DFT results

* AlCl3 adsorbed on (111)-oriented, Al/Sc-terminated Al3Sc after prior adsorption of 4.3 N(CH3)2 per nm², periodic surface cell of 1.16 square nanometres: rev-vdW-DF2 (remark: the layer rearranges into a higher form than its reference, and a lower one may exist) nearest-neighbour Cl_ads–Sc_surf distance 2.88 Å, max. Al-Cl bond length (adsorbate) 2.21 Å